Simulation summary

DFT (PBE) predicts that CdPd₅As (P4/mmm, no. 123) has a density of states within about 0.4 eV of the Fermi level of 0.381 states/eV per atom. DFT (r2SCAN) gives a neutral N interstitial in Ti5SiN8 (I-4) (28-atom cell) a largest shift of a host atom of 0.849 Å. HSEsol gives ordered Cs₀.₅Na₀.₅F (R3̄m, no. 166) a calculated band gap of 7.28 eV. HSE06@PBE gives B2CSe (R3m) a calculated smallest direct gap of 3.941 eV. DFT (PBE) gives a (100)-oriented surface of potassium tetrafluoroaluminate (KAlF₄) (I4̄m2, no. 119) (18.3 Å film) a mean distance to the nearest neighbour of 1.878 Å, a distance between the film's outermost nuclei of 17.52 Å and a shortest distance between two atoms of 1.680 Å. DFT (PBE) predicts that a neutral missing Mg atom in Zn₂MgTe₃ (Pmm2, no. 25) (24-atom cell, from the pure elements) has a formation energy of 3.35 eV. optB88-vdW gives a sheet of In3GaTeSe3 (Cm) (2 layers) (remark: doubtful) an electron affinity of 4.87 eV. SevenNet-l3i5 (machine-learned potential) predicts that a (110)-oriented CuNiTi surface (I4mm, no. 107) (8.7 Å film) has a surface energy of 1.41 J/m². DFT (PBE) gives RuNiCo₂Si₈ (Pmm2, no. 25) a mean distance from Ru to its 8 nearest neighbours of 2.438 Å. DFT (PBE) predicts that a neutral missing O atom (site 4 of 8) in ordered Sn₀.₁₂₅Ge₀.₁₂₅Si₀.₇₅O₂ (C2, no. 5) (24-atom cell, from the pure elements) (remark: doubtful: it includes the strain energy of another functional's geometry) has a formation energy of 3.25 eV. r²SCAN+rVV10 gives a neutral missing Mo atom (site 2 of 4) in ordered MoSe₁.₇₅Te₀.₂₅ (Pm, no. 6) (24-atom cell, from the pure elements) (remark: doubtful: it includes the strain energy of another functional's geometry) a formation energy of 4.85 eV. RPBE gives ordered Hf₀.₄Zr₀.₂Ti₀.₄N (C2/m, no. 12) (remark: doubtful: it includes the strain energy of another functional's geometry) a formation energy of -1.53 eV per atom. DFT (PBE) gives a (110)-oriented SnKCsCl₆ surface (F4̄3m, no. 216) (11.2 Å film) a surface energy of 0.07 J/m². PBE+D3(BJ) predicts that ordered HfSnSe₁.₅S₂.₅ (Cm, no. 8) has a volume of 23.4 Å³ per atom. MACE-MPA-0 (machine-learned potential) predicts that a Br dopant on a S site in PtSSe (P3̄m1, no. 164) (1 in 8) (remark: doubtful: it includes the strain energy of another functional's geometry) has a substitution energy of 0.10 eV. DFT (PBE) predicts that an Y dopant on a Ca site in calcium magnesium silicide (CaMgSi) (Pnma, no. 62) (1 in 8) has a calculated gap between filled and empty levels of 0.000 eV. DFT (PBEsol) predicts that a (0001)-oriented 4H-germanium surface (6.7 Å film, hydrogen-capped) has an ionization energy of 4.53 eV. DFT (PBE) predicts that a (001)-oriented surface of palladium (Pd) (5.9 Å film) has a work function of 5.12 eV. When Pd (Fm-3m) is measured, the work function is 4.99 eV (value at 0 K, vacuum thermionic emission). DFT-LDA predicts that ordered SnS₁.₅Se₀.₅ (Cm, no. 8) (remark: doubtful: it includes the strain energy of another functional's geometry) has a formation energy of -0.47 eV per atom. r²SCAN+D3(BJ) gives SnWS₄ (Imma, no. 74) a formation energy of -0.57 eV per atom. PBE+D3(BJ) predicts that a Zn dopant on an Au site in P-gold(I) bromide (1 in 16) has a largest spin moment on one atom of 0.191 μB. DFT (r2SCAN) predicts that a neutral missing W atom in TaWN₂ (P6̄m2, no. 187) (36-atom cell, from the pure elements) has a formation energy of -2.70 eV. DFT (r2SCAN) gives the (001) surface of orthorhombic NiGe (Pnma) (11.5 Å film) a mean distance to the nearest neighbour of 2.332 Å, a distance between the film's outermost nuclei of 10.38 Å and a shortest distance between two atoms of 2.313 Å. AM05 predicts that Ga₂AlAs₂Sb (P1, no. 1) has an electron effective mass of 0.04 electron masses. DFT (PBEsol) predicts that LiGe (I4₁/amd, no. 141) has a density of states within about 0.4 eV of the Fermi level of 0.222 states/eV per atom. DFT (PBE) gives MgScB4 (Immm) a density of 3.153 g/cm³, a mean distance to the nearest neighbour of 2.017 Å, a lattice constant a of 3.117 Å, a lattice constant b of 5.341 Å, a lattice constant c of 7.118 Å and a mean distance from Mg to its 12 nearest neighbours of 2.533 Å. DFT (PBEsol) gives a (100)-oriented Ni₂Co₃Si₁₀ surface (C2/m, no. 12) (10.9 Å film) a work function of 4.98 eV. PET-MAD-S 1.6 (machine-learned potential) predicts that a (110)-oriented B1 aluminum nitride surface (4.3 Å film) has a surface energy of 3.79 J/m². DFT-LDA predicts that Ti₂CN (R3̄m, no. 166) has a lattice constant a of 2.985 Å and a lattice constant c of 29.26 Å. BLYP gives a Zn dopant on an In site in InAgAsCl (P3m1, no. 156) (25% Zn) a calculated widest gap near the Fermi level of 0.296 eV and a calculated gap between filled and empty levels of 0.000 eV. MACE-MPA-0 (machine-learned potential) gives ordered Cs₀.₅K₀.₅CdCl₃ (Fm3̄m, no. 225) a volume of 29.9 Å³ per atom. DFT (r2SCAN) gives a (101̄0)-oriented surface of thallium pyrovanadate (Tl₄V₂O₇) (P3̄m1, no. 164) (15.8 Å film) an electron affinity of 3.08 eV.